Simulation summary

| crystal | symmetry | case | functional | remark | result | lab value |
|---|---|---|---|---|---|---|
| Al1 Ga1 In2 Te4 (100) | I-42m | 16.6 Å slab | HSE | doubtful: the cells may differ in a second way, such as a distortion that only some of them made, so their differences needn't come from the stated change | calculated Eg (direct) 0.745 eV | - |
| Ni3 Rh2 | - | (001)-oriented slab, slab thickness ca. 13 Å, Miller indices {110} in the underlying cubic lattice, Pt substitution at the outermost Ni positions | GGA-PBEsol | - | DOS spin polarization near EF -7.08 % | - |
| Ge1 S2 | P21/c | - | PET-MAD-S 1.6+D3(BJ) (machine-learned potential) | - | bulk modulus B 16 GPa | Ge1 S2 (amorphous): bulk modulus 13.5 GPa |
| hexagonal La2O3 | - | - | LC-ωPBE | - | calculated max. energy gap near EF 10.67 eV; calculated gap between the highest occupied and lowest unoccupied levels 10.67 eV | band gap 5.4 eV |
| Hf4C3N | - | (110) film, about 11 Å thick ({100} on the underlying cubic axes), with Ge for the outermost C | HSEsol | - | calculated band gap 0.00 eV | - |
| Cl3 I1 N1 V1 | - | S incorporated on the Cl sublattice (S_Cl) (site 3 of 3) in a sheet, 8.33% S-doped | DFT-LDA | doubtful | ionization potential (IP) 6.37 eV | - |
| Cu1 Te2 Ti6 | P-62m | - | PET-MAD-S 1.6 (machine-learned potential) | without LO-TO splitting | maximum zone-center phonon frequency (no LO-TO splitting) 298 cm-1 | - |
| Mg11 Ni1 Sr1 | P-1 | neutral Mg-site vacancy (VMg) (next to 10 Mg), supercell size: 26 atoms | r²SCAN | - | D(E) averaged from about 0.4 eV below to about 0.4 eV above EF 0.505 states/eV per atom | - |
| Ga2 La1 Pd2 Sc1 | P-3m1 | - | GGA-PBEsol | without LO-TO splitting | maximum zone-center phonon frequency (no LO-TO splitting) 228 cm-1 | - |
| C2 Mo1 Si1 | P-4m2 | - | DFT-LDA | - | D(E) averaged from about 0.4 eV below to about 0.4 eV above EF 0.640 states/eV per atom | - |
| Al1 Co1 Cu2 | R3m | - | GGA-PBEsol | - | bulk modulus B 156 GPa | - |
| ScTaFe4 | F-43m | neutral Ta vacancy, 24-atom cell, from the pure elements | HSE | doubtful: it includes the strain energy of another functional's geometry | defect formation enthalpy ΔHf 3.70 eV | - |
| CuCrGeS4 | C2/m | neutral Ge vacancy, 28-atom cell | GGA-PBEsol | doubtful: it relaxed to a cell whose proportions differ from the given one's by over 8% | net spin magnetic moment per cell 0.000 μ_B; maximum spin magnetic moment on a single atom 1.843 μ_B | - |
| ThSe | - | (110) film, about 10 Å thick, with Y for the outermost Th | GGA-PBEsol | - | WF 2.40 eV | - |
| c-BAs (110) | - | 22.0 Å slab | LAK | - | conduction band minimum below the vacuum level 4.62 eV | - |
| Mg3Cd3Se4Te2 | P3m1 | As substituting for Te (next to 4 Cd), 1 in 8 | r²SCAN | doubtful: the moment doesn't fit the electron count, so bands are partly filled on this k-mesh | net spin magnetic moment per cell 0.556 μ_B; maximum spin magnetic moment on a single atom 0.170 μ_B | - |
| Cu2InAlS4 | I-42m | Pb substituting for Cu, 1 in 8 | HSE | doubtful: it includes the strain energy of another functional's geometry | ΔE_sub 2.77 eV | - |
| Be1 In2 N4 Si1 | I-42m | - | GGA-PBEsol | - | hole effective mass (harmonic mean over directions) 0.388 m_0 | - |
| Cd6 S2 Se1 Te3 | P3m1 | neutral Se-on-Te antisite defect (SeTe) (site 2 of 3), 36-site supercell, all Δμ = 0 relative to the elemental phases | HSE | doubtful: it includes the strain energy of another functional's geometry | defect formation enthalpy ΔHf -0.46 eV | - |
| Ag3 F1 S3 Te1 | R3m | - | HSE | - | calculated band gap 2.38 eV | - |
| Ge2 La1 Ru2 (100) | I4/mmm | 4.3 Å slab | HSE12s | - | D(E) averaged from about 0.2 eV below to about 0.2 eV above EF 0.841 states/eV per atom | - |
| Ag2 Au6 Ca3 Sr1 | F222 | - | r²SCAN | - | ρ_calc 9.443 g cm⁻³; ⟨dNN⟩ 2.874 angstrom; lattice parameter a 7.360 angstrom; lattice constant b 9.470 angstrom; lattice parameter c 16.20 angstrom; average distance between Sr and its 12 nearest neighbours 3.317 angstrom | - |
| Ag2 Cd1 S3 Se1 Si1 (010) | Cm | 15.7 Å slab | WC | - | ionization potential (IP) 5.77 eV | - |
| Be1 Cl3 Tl1 (110) | C2/m | 6.8 Å slab | r²SCAN | - | E_surf 0.14 J/m2 | - |
| Nb | Im-3m | Sb substituting for Nb, 1 in 54 | r2SCAN+rVV10 | doubtful | ΔE_sub -1.09 eV | - |
| Ag2 K1 (10-10) | P63/mmc | 14.9 Å slab | vdW-DF3-opt2 | doubtful: it includes the strain energy of another functional's geometry | E_surf 0.42 J/m2 | - |
| Au4 Ga2 Mg2 Sr3 | P-3m1 | neutral Sr-site vacancy (VSr) (next to 6 Au, 3 Ga and 3 Mg), 44-site supercell, all Δμ = 0 relative to the elemental phases | SCAN+rVV10 | doubtful: it includes the strain energy of another functional's geometry | defect formation enthalpy ΔHf 3.14 eV | - |
| Co1 Ir1 (001) | I41/amd | 3.7 Å slab | HISS | - | D(E) averaged from about 0.2 eV below to about 0.2 eV above EF 0.398 states/eV per atom; DOS spin polarization near EF -50.77 %; maximum spin magnetic moment on a single atom 2.176 μ_B | - |
| Pt4 Se5 Te5 Ti1 | P3m1 | Br incorporated on the Te sublattice (BrTe) (site 2 of 5), on 1 of 15 sublattice sites | HSE06+D3(BJ) | - | D(E) averaged from about 0.4 eV below to about 0.4 eV above EF 0.269 states/eV per atom; DOS spin polarization near EF 16.31 %; net spin magnetic moment per cell 0.427 μ_B; maximum spin magnetic moment on a single atom 0.197 μ_B | - |
| Fe2 Ge2 Y1 | I4/mmm | Co incorporated on the Fe sublattice (CoFe), on 1 of 10 sublattice sites | PBEsol+DMFT | - | largest local d moment surviving at long times in the paramagnet 0.791 μ_B; largest instantaneous d-shell magnetic moment 1.884 μ_B | - |
| 4Hb-TaSe2 | P63/mmc | Ni incorporated on the Ta sublattice (NiTa) (site 2 of 2), on 1 of 12 sublattice sites | r²SCAN | doubtful: the cells may be in different spin or electronic states, so their differences needn't come from the stated change | D(E) averaged from about 0.4 eV below to about 0.4 eV above EF 0.453 states/eV per atom; DOS spin polarization near EF -5.31 %; net spin magnetic moment per cell 4.07 μ_B | - |
| As4 Rh6 Sc1 | P-6m2 | neutral As-site vacancy (VAs) (6-fold site), 33-site supercell, all Δμ = 0 relative to the elemental phases | PET-OMAD-S (machine-learned potential) | - | defect formation enthalpy ΔHf 2.60 eV | - |